Simulation summary

rhombohedral thallium indium disulfide (R-3m, No. 166) by r²SCAN for the defects, against the other code's G0W0 band edges -> Fermi-level limit for hole doping measured upward from the one-shot GW valence band top 0.12 eV, E_CBM(G0W0) − EF at the n-type doping limit -0.09 eV